bare Ru(0001) versus α-cristobalite SiO2(101) with 4.9 single silanols per nm², initial uptake of tricarbonyl(trimethylenemethane)ruthenium with no inhibitor, under 10 Pa of precursor by transition-state theory on r2SCAN+rVV10 (no better than guessing on published processes) (remark: this method missed its lab check on sticking probabilities; first steps on ideal surfaces, not a film's selectivity; this approach missed its lab check on selectivity; uptake on Ru(0001) may be too high; uptake on hydroxylated cristobalite may be too low) -> log10 uptake-rate ratio, Ru(0001) vs. silanol-terminated cristobalite, at 150 °C 11.9